Pr2SnPb2 intermetallic (P4/mbm) | PET-OMat-S (machine-learned potential) | c11: 55.98 GPa | c12: 76.46 GPa | c13: 40.07 GPa | c33: 89.74 GPa | c44: 26.98 GPa